r2SCAN run on cubic AsTe [Fm3̄m] finished: average volume per atom = 25.7 Å3/atom